DFT results

crystal & symmetry & method & C11 [GPa] & C12 [GPa] & C44 [GPa] \\
\hline
cubic CeMgNi4 & F-43m & DFT (r2SCAN) & 195 & 109 & 73.1 \\